tetragonal-phase (P4mm) PbTiO3 (001) capacitor with a SrO-ended SrRuO3(001) lower electrode and an Al(001) upper electrode, shorted, slab of 17 cation planes, TiO2-terminated, cubic perovskite SrRuO3 and fcc Al strained to fit the film, sharp single-domain model, P directed toward the bottom interface by r²SCAN+rVV10 (remark: not checked against measurements; an electrode reconstructed; carriers spilled into the film in r2SCAN+rVV10, so barriers and fields reflect a pinned band edge, not the interface) → polarization perpendicular to the film for the geometry of its central layers, taken at zero electric field 89.6 μC/cm², electric displacement field (D) at the film midplane 89.5 μC/cm²
a shorted capacitor of wurtzite GaN (0001) between LaO-ended LaNiO3(001) electrodes, 8 cation planes thick, cubic perovskite LaNiO3 strained to fit the film, single domain by r²SCAN+rVV10 (remark: not checked against measurements; an electrode reconstructed; an interface reacted) → Pz(mid-film structure) − Pz(layered hexagonal) at zero field 131.4 μC/cm², electric displacement field (D) at the film midplane 128.7 μC/cm², strain normal to the interface at the film's mid-thickness, taking bulk with the same in-plane lattice as zero -0.1 %
(111)-oriented polar orthorhombic HfO2 (space group Pca2_1) between short-circuited (0001)-oriented ruthenium electrodes, 6 cation planes thick, hcp Ru strained to fit the film, abrupt single-domain model, polarization counted from cubic fluorite, with 1/2 O removed and 1/2 N added for each outermost cation at its top interface, polarized toward the top interface by r²SCAN+rVV10 (remark: not checked against measurements) → zero-field Pz of the mid-film structure (cubic fluorite reference) 31.1 μC/cm², electric displacement field (D) at the film midplane 30.7 μC/cm², strain normal to the interface at the film's mid-thickness, taking bulk with the same in-plane lattice as zero 0.1 %, mean cation–anion relative polar displacement along the plane normal in the bulk 0.17 Å